DFT results

vacancy-ordered double perovskite Cs2TeBr6 (Fm-3m) by HSE → conduction-band effective mass 0.48 mₑ
Ga₂STe₂ (Imm2) by HLE17 → conduction-band effective mass 0.24 mₑ